DFT results

Compound  Symmetry  Method  Result
tetragonal NbNi9In2  P4/mmm  r²SCAN  quadrupole coupling size (In) 8.54 MHz; highest NQR line (In) 1.42 MHz
PbLaCoSbO6  Pc  r2SCAN+U  quadrupole coupling size (Sb) 9.53 MHz; highest NQR line (Sb) 2.65 MHz
cubic Sr2YbReO6  Fm-3m  r²SCAN  quadrupole coupling size (O) 1.22 MHz; highest NQR line (O) 0.366 MHz
KScCl4  Pbcn  r2SCAN+rVV10  quadrupole coupling size (Sc) 7.13 MHz; highest NQR line (Sc) 1.52 MHz
monoclinic K2CoBr2F2  C2/m  r2SCAN+U  quadrupole coupling size (Co) 98.2 MHz; highest NQR line (Co) 20.8 MHz; field gradient Vzz (Br) -10.6 ×10²¹ V/m²; field gradient's asymmetry (Br) 0.45; quadrupole coupling size (Br) 79.0 MHz; highest NQR line (Br) 40.8 MHz
hexagonal BaCaGa2Si2  P63/mmc  r²SCAN  quadrupole coupling size (Ca) 0.690 MHz; highest NQR line (Ca) 0.148 MHz; field gradient Vzz (Ga) 1.65 ×10²¹ V/m²; field gradient's asymmetry (Ga) 0.00; quadrupole coupling size (Ga) 6.83 MHz; highest NQR line (Ga) 3.41 MHz
orthorhombic Cs2VBr4Cl2  Fmmm  r2SCAN+U+rVV10  quadrupole coupling size (V) 10.9 MHz; highest NQR line (V) 2.33 MHz; field gradient Vzz (Cl) 10.5 ×10²¹ V/m²; field gradient's asymmetry (Cl) 0.17; quadrupole coupling size (Cl) 20.8 MHz; highest NQR line (Cl) 10.4 MHz
triclinic C15H8ClNO2  P-1  r2SCAN+rVV10  quadrupole coupling size (Cl) 69.1 MHz; highest NQR line (Cl) 34.6 MHz
LaNiC  P-1  r²SCAN  quadrupole coupling size (Ni) 42.6 MHz; highest NQR line (Ni) 23.9 MHz; field gradient Vzz (C) -3.70 ×10²¹ V/m²; field gradient's asymmetry (C) 0.50
C2H2BF3IN  P21/c  r2SCAN+rVV10  quadrupole coupling size (N) 1.20 MHz; highest NQR line (N) 0.928 MHz; field gradient Vzz (I) 141 ×10²¹ V/m²; field gradient's asymmetry (I) 0.06; quadrupole coupling size (I) 2338 MHz; highest NQR line (I) 701 MHz
orthorhombic LiInZrS4  Imma  r²SCAN  quadrupole coupling size (In) 163 MHz; highest NQR line (In) 27.0 MHz; field gradient Vzz (Zr) 1.07 ×10²¹ V/m²; field gradient's asymmetry (Zr) 0.08; quadrupole coupling size (Zr) 4.57 MHz; highest NQR line (Zr) 1.37 MHz
trigonal SrCaZn2In2  P-3m1  r²SCAN  quadrupole coupling size (Ca) 0.925 MHz; highest NQR line (Ca) 0.198 MHz; field gradient Vzz (Zn) 5.84 ×10²¹ V/m²; field gradient's asymmetry (Zn) 0.00; quadrupole coupling size (Zn) 17.2 MHz; highest NQR line (Zn) 5.17 MHz
trigonal FrAg3S2  P-3m1  r2SCAN+rVV10  quadrupole coupling size (S) 6.87 MHz; highest NQR line (S) 3.43 MHz
tetragonal Sc2Ru5InSi2  P4/mbm  r²SCAN  quadrupole coupling size (In) 94.3 MHz; highest NQR line (In) 15.7 MHz; field gradient Vzz (Si) 1.11 ×10²¹ V/m²; field gradient's asymmetry (Si) 0.17
rhombohedral BaNiIr2  R-3m  r²SCAN  quadrupole coupling size (Ni) 7.62 MHz; highest NQR line (Ni) 3.81 MHz
monoclinic Bi2InRhO6  P21/c  r²SCAN  quadrupole coupling size (In) 132 MHz; highest NQR line (In) 21.2 MHz; field gradient Vzz (Rh) 2.08 ×10²¹ V/m²; field gradient's asymmetry (Rh) 0.33